Simulation summary

1. Mg8IrAg2 [C2/m]: r2SCAN mean Bader basin volume (Mg) 7.6 Å³, mean Bader basin volume (Ir) 59.6 Å³, mean Bader basin volume (Ag) 46.0 Å³
2. CsInGa2Cl8 [P-3]: r²SCAN+rVV10 mean Bader basin volume (Cs) 38.2 Å³, mean Bader basin volume (In) 32.6 Å³, mean Bader basin volume (Ga) 10.9 Å³, mean Bader basin volume (Cl) 33.1 Å³
3. Mg14AlSn [Amm2]: r2SCAN mean Bader basin volume (Mg) 15.2 Å³, mean Bader basin volume (Al) 49.0 Å³, mean Bader basin volume (Sn) 48.7 Å³
4. PdZnIn [Cmcm]: r2SCAN mean Bader basin volume (Pd) 19.0 Å³, mean Bader basin volume (Zn) 13.4 Å³, mean Bader basin volume (In) 19.3 Å³
5. ScFeCoSi2 [I-4m2]: r2SCAN mean Bader basin volume (Sc) 10.8 Å³, mean Bader basin volume (Fe) 13.7 Å³, mean Bader basin volume (Co) 13.9 Å³, mean Bader basin volume (Si) 14.6 Å³
6. LiFeSi2O6 [P21/c]: r²SCAN+U mean Bader basin volume (Li) 3.4 Å³, mean Bader basin volume (Fe) 7.6 Å³, mean Bader basin volume (Si) 2.7 Å³, mean Bader basin volume (O) 14.6 Å³
7. Y5Ru4Si14 [P21/c]: r2SCAN mean Bader basin volume (Y) 14.8 Å³, mean Bader basin volume (Ru) 19.2 Å³, mean Bader basin volume (Si) 17.9 Å³
8. CaTiSe3 [P63/mmc]: r²SCAN+rVV10 mean Bader basin volume (Ca) 16.3 Å³, mean Bader basin volume (Ti) 9.3 Å³, mean Bader basin volume (Se) 31.0 Å³